HSE06-D3(BJ)//r2SCAN+rVV10 gives the reaction Si-H* + MoO2Br2 → Si-(MoO2Br2·H)* on Si(100) (2×1) reconstructed surface with every dimer atom capped by one H (lateral cell area: 1.18 nm²) (remark: r2SCAN+rVV10 missed its lab check on barriers) an activation barrier from the adsorbed state of 0.84 eV and a transition-state energy relative to the separated reactants of 0.12 eV.